At the PET-OMat-S (machine-learned potential) level, tetragonal ordered Ta0.5Nb2.5Fe (space group I4/mmm) shows a C44 of 42.49 GPa, a Hill-averaged Poisson ratio of 0.391, a longitudinal wave velocity of the polycrystalline aggregate of 5.084 km/s, a S-wave velocity of the polycrystalline material of 2.155 km/s and a Debye temperature from elastic constants of 284.9 K.
At the PET-OMat-S (machine-learned potential) level, hexagonal Sc3Cu3SiGe2 (space group P-62m) shows a C44 of 90.38 GPa, a Hill-averaged Poisson ratio of 0.234, a longitudinal wave velocity of the polycrystalline aggregate of 5.922 km/s, a S-wave velocity of the polycrystalline material of 3.490 km/s and a Debye temperature from elastic constants of 456.2 K.
According to SevenNet-0 (machine-learned potential), tetragonal lanthanum cobalt nickel boride (LaCoNiB2) (space group I-4m2) has a C44 of 39.10 GPa, a Hill-averaged Poisson ratio of 0.342, a longitudinal wave velocity of the polycrystalline aggregate of 5.386 km/s, a S-wave velocity of the polycrystalline material of 2.643 km/s and a Debye temperature from elastic constants of 372.8 K.
At the SevenNet-0 (machine-learned potential) level, Mg2ZrCu4Ge (space group P4/mmm) shows a C44 of 34.93 GPa, a Hill-averaged Poisson ratio of 0.374, a longitudinal wave velocity of the polycrystalline aggregate of 4.464 km/s, a S-wave velocity of the polycrystalline material of 2.004 km/s and a Debye temperature from elastic constants of 269.1 K.
According to PET-MAD-S 1.6 (machine-learned potential), In5P2As2Sb (space group R3m) has a C44 of 22.48 GPa, a Hill-averaged Poisson ratio of 0.305, an empirically predicted hardness HV of 3.785 GPa, a longitudinal wave velocity of the polycrystalline aggregate of 4.109 km/s, a S-wave velocity of the polycrystalline material of 2.177 km/s and a Debye temperature from elastic constants of 237.2 K.
At the MACE-MPA-0 (machine-learned potential) level, trigonal LiLuSTe (space group P3m1) shows a C44 of 11.12 GPa, a Hill-averaged Poisson ratio of 0.304, a longitudinal wave velocity of the polycrystalline aggregate of 3.431 km/s, a S-wave velocity of the polycrystalline material of 1.821 km/s and a Debye temperature from elastic constants of 204.2 K.
At the SevenNet-l3i5 (machine-learned potential) level, Mg2Pt3Si (space group R-3m) shows a C44 of 35.84 GPa, a Hill-averaged Poisson ratio of 0.356, a longitudinal wave velocity of the polycrystalline aggregate of 4.378 km/s, a S-wave velocity of the polycrystalline material of 2.071 km/s and a Debye temperature from elastic constants of 273.0 K.
According to PET-MAD-S 1.6 (machine-learned potential), rhombohedral ordered GeS0.125Se0.375Te0.5 (space group R-3m) has a C44 of 52.56 GPa, a Hill-averaged Poisson ratio of 0.228, a longitudinal wave velocity of the polycrystalline aggregate of 4.228 km/s, a S-wave velocity of the polycrystalline material of 2.511 km/s and a Debye temperature from elastic constants of 286.1 K.
At the SevenNet-l3i5 (machine-learned potential) level, tetragonal yttrium cobalt silicide (YCoSi) (space group P4/nmm) shows a C44 of 51.17 GPa, a Hill-averaged Poisson ratio of 0.284, a longitudinal wave velocity of the polycrystalline aggregate of 5.168 km/s, a S-wave velocity of the polycrystalline material of 2.836 km/s and a Debye temperature from elastic constants of 361.9 K.
According to PET-OMat-S (machine-learned potential), tetragonal SrCa2Al intermetallic (space group P4/mmm) has a C44 of 16.42 GPa, a Hill-averaged Poisson ratio of 0.235, a longitudinal wave velocity of the polycrystalline aggregate of 4.160 km/s, a S-wave velocity of the polycrystalline material of 2.450 km/s and a Debye temperature from elastic constants of 243.9 K.
At the MACE-MPA-0 (machine-learned potential) level, trigonal TiPtZn intermetallic (space group P-3m1) shows a C44 of 20.74 GPa, a Hill-averaged Poisson ratio of 0.386, a longitudinal wave velocity of the polycrystalline aggregate of 4.474 km/s, a S-wave velocity of the polycrystalline material of 1.929 km/s and a Debye temperature from elastic constants of 260.1 K.
According to MACE-MPA-0+D3(BJ) (machine-learned potential), rhombohedral lithium thallium oxide (LiTlO) (space group R-3m) has a C44 of 6.59 GPa and a Hill-averaged Poisson ratio of 0.306.
At the EAM (force field) level, PtAg8 (space group I4/mmm) shows a C44 of 54.23 GPa, a Hill-averaged Poisson ratio of 0.350, a longitudinal wave velocity of the polycrystalline aggregate of 3.569 km/s, a S-wave velocity of the polycrystalline material of 1.715 km/s and a Debye temperature from elastic constants of 225.3 K.
At the SevenNet-0 (machine-learned potential) level, hexagonal rubidium arsenate (space group P6_3) shows a C44 of 9.10 GPa, a Hill-averaged Poisson ratio of 0.359, a longitudinal wave velocity of the polycrystalline aggregate of 1.964 km/s, a S-wave velocity of the polycrystalline material of 0.922 km/s and a Debye temperature from elastic constants of 103.0 K.
According to MACE-MPA-0 (machine-learned potential), tetragonal CuRh2Pt intermetallic (space group I4/mmm) has a C44 of 125.7 GPa, a Hill-averaged Poisson ratio of 0.318, a longitudinal wave velocity of the polycrystalline aggregate of 4.927 km/s, a S-wave velocity of the polycrystalline material of 2.543 km/s and a Debye temperature from elastic constants of 352.1 K.
At the SOGGA level, Cs2RbPF6 (space group Fm-3m) shows a C44 of 7.12 GPa, a Hill-averaged Poisson ratio of 0.344, a longitudinal wave velocity of the polycrystalline aggregate of 3.484 km/s, a S-wave velocity of the polycrystalline material of 1.697 km/s and a Debye temperature from elastic constants of 209.9 K.
According to PET-OMat-S (machine-learned potential), tetragonal MgIn2GeN4 (space group I-42m) has a C44 of 96.18 GPa, a Hill-averaged Poisson ratio of 0.280, a longitudinal wave velocity of the polycrystalline aggregate of 6.203 km/s, a S-wave velocity of the polycrystalline material of 3.427 km/s and a Debye temperature from elastic constants of 471.5 K.
According to MACE-MPA-0 (machine-learned potential), tetragonal ordered MgGe0.5Si0.5P2 (space group I-4) has a C44 of 42.40 GPa, a Hill-averaged Poisson ratio of 0.336, a longitudinal wave velocity of the polycrystalline aggregate of 6.668 km/s, a S-wave velocity of the polycrystalline material of 3.313 km/s and a Debye temperature from elastic constants of 396.8 K.
At the PBEsol level, trigonal yttrium scandium gold germanide (YScAu2Ge2) (space group P3m1) shows a C44 of 60.17 GPa, a Hill-averaged Poisson ratio of 0.291, a longitudinal wave velocity of the polycrystalline aggregate of 4.312 km/s, a S-wave velocity of the polycrystalline material of 2.341 km/s and a Debye temperature from elastic constants of 290.2 K.
At the PET-OMAD-S (machine-learned potential) level, CaCu2In (space group P4/mmm) shows a C44 of 24.11 GPa, a Hill-averaged Poisson ratio of 0.325, a longitudinal wave velocity of the polycrystalline aggregate of 3.812 km/s, a S-wave velocity of the polycrystalline material of 1.942 km/s and a Debye temperature from elastic constants of 244.8 K.
At the MACE-MPA-0 (machine-learned potential) level, K2CdTiO4 (space group I-4) (remark: doubtful: it relaxed to a cell whose proportions differ from the given one's by over 8%) shows a C44 of 24.16 GPa, a Hill-averaged Poisson ratio of 0.359, a longitudinal wave velocity of the polycrystalline aggregate of 4.090 km/s, a S-wave velocity of the polycrystalline material of 1.917 km/s and a Debye temperature from elastic constants of 242.4 K.
According to LDA, hexagonal BaBi intermetallic (space group P-6m2) has a C44 of 18.77 GPa, a Hill-averaged Poisson ratio of 0.300, a longitudinal wave velocity of the polycrystalline aggregate of 2.730 km/s, a S-wave velocity of the polycrystalline material of 1.460 km/s and a Debye temperature from elastic constants of 139.0 K.
According to MACE-MPA-0 (machine-learned potential), trigonal Gd3As2Bi (space group P-3m1) has a C44 of 52.98 GPa, a Hill-averaged Poisson ratio of 0.263, a longitudinal wave velocity of the polycrystalline aggregate of 3.709 km/s, a S-wave velocity of the polycrystalline material of 2.102 km/s and a Debye temperature from elastic constants of 230.0 K.
According to PET-OMat-S (machine-learned potential), rhombohedral magnesium cadmium copper oxide (MgCd2CuO4) (space group R3m) has a C44 of 14.44 GPa, a Hill-averaged Poisson ratio of 0.404, a longitudinal wave velocity of the polycrystalline aggregate of 4.827 km/s, a S-wave velocity of the polycrystalline material of 1.940 km/s and a Debye temperature from elastic constants of 268.9 K.
At the PET-OMat-S (machine-learned potential) level, tetragonal Sc3Zr intermetallic (space group P4/mmm) shows a C44 of 31.65 GPa, a Hill-averaged Poisson ratio of 0.325, a longitudinal wave velocity of the polycrystalline aggregate of 4.729 km/s, a S-wave velocity of the polycrystalline material of 2.408 km/s and a Debye temperature from elastic constants of 278.0 K.
At the PET-MAD-S 1.6 (machine-learned potential) level, ZrCu3S4 (space group I-42m) shows a C44 of 17.75 GPa, a Hill-averaged Poisson ratio of 0.420, a longitudinal wave velocity of the polycrystalline aggregate of 4.744 km/s, a S-wave velocity of the polycrystalline material of 1.758 km/s and a Debye temperature from elastic constants of 222.3 K.
According to PET-OMAD-S (machine-learned potential), La2AsSe (space group R-3m) has a C44 of 45.40 GPa, a Hill-averaged Poisson ratio of 0.384, a longitudinal wave velocity of the polycrystalline aggregate of 3.941 km/s, a S-wave velocity of the polycrystalline material of 1.708 km/s and a Debye temperature from elastic constants of 188.6 K.
At the PET-OMAD-S (machine-learned potential) level, rhombohedral ordered Mg0.25Zn0.75S0.5Te0.5 (space group R3m) shows a C44 of 20.28 GPa, a Hill-averaged Poisson ratio of 0.316, a longitudinal wave velocity of the polycrystalline aggregate of 4.317 km/s, a S-wave velocity of the polycrystalline material of 2.241 km/s and a Debye temperature from elastic constants of 257.6 K.
At the MACE-MPA-0 (machine-learned potential) level, tetragonal V2MoIr intermetallic (space group P4/mmm) shows a C44 of 94.67 GPa, a Hill-averaged Poisson ratio of 0.327, a longitudinal wave velocity of the polycrystalline aggregate of 5.653 km/s, a S-wave velocity of the polycrystalline material of 2.864 km/s and a Debye temperature from elastic constants of 394.2 K.
At the MACE-MPA-0 (machine-learned potential) level, trigonal LaAu2AgGa2 intermetallic (space group P-3m1) shows a C44 of 22.21 GPa, a Hill-averaged Poisson ratio of 0.353, a longitudinal wave velocity of the polycrystalline aggregate of 3.332 km/s, a S-wave velocity of the polycrystalline material of 1.586 km/s and a Debye temperature from elastic constants of 192.8 K.
According to PET-OMat-S (machine-learned potential), TiCrRu6 (space group P4/mmm) has a C44 of 160.9 GPa, a highest zone-center phonon frequency of the computed cell of 220.6 1/cm, a Hill-averaged Poisson ratio of 0.300, a longitudinal wave velocity of the polycrystalline aggregate of 6.040 km/s, a S-wave velocity of the polycrystalline material of 3.228 km/s and a Debye temperature from elastic constants of 447.0 K.
According to Stillinger-Weber (force field), trigonal Cd6S3Se2Te (space group P3m1) has a C44 of 30.17 GPa, a Hill-averaged Poisson ratio of 0.255, a longitudinal wave velocity of the polycrystalline aggregate of 4.261 km/s, a S-wave velocity of the polycrystalline material of 2.445 km/s and a Debye temperature from elastic constants of 269.0 K.